DFT results

wurtzite ZnO(10-10) fluorinated to 11.9 F/nm², O atom (bonded to C, and to Zn of the surface; accepting an H bond from O) of intact adsorbed acetylacetone (enol), coverage = 0.75/nm2 by r2SCAN+rVV10 (remark: the surface is metastable, as it has a lower form; at best metastable, as a reacted form is lower; a bond of the surface opens) -> O-C bond distance 1.29 Å, O–Zn(surf) bond length 2.00 Å, H···acceptor distance of the hydrogen bond accepted from O 1.60 Å, height relative to the topmost heavy atom of the surface before adsorption 1.2 Å
α-cristobalite SiO$_2$(101) with OSiMe3 and OH coverages of 2.4 and 2.4 nm⁻², O atom (in a molecule with no bond to the surface; bonded to C and Si; one of 3 alike) of intact adsorbed (3-aminopropyl)triethoxysilane, coverage = 0.61/nm2 by r2SCAN+rVV10 (remark: one of several forms of this termination) -> O-C bond distance 1.43 Å, O-Si bond distance 1.64 Å, height relative to the topmost heavy atom of the surface before adsorption 2.3 Å